Within HSE06, Cr on Ga's site in beta-Ga2O3 (C2/m) (charge +1, spin 1, on the Ga site with 6 O at a mean 2.00 Å, about Cs symmetry, nucleus: O with 1 Cr at 1.85 Å and 2 Ga at 1.89 Å, 1.85 Å from the atom with the most spin) is found to have a ¹⁷O principal hyperfine coupling constant (smallest in magnitude) of -0.43 MHz, an intermediate-magnitude principal value of the ¹⁷O hyperfine tensor of 4.88 MHz, a ¹⁷O HFC principal value A_ii (greatest in magnitude) of 17.5 MHz and a core correction A_1c to the ¹⁷O Fermi-contact hyperfine coupling of -4.51 MHz.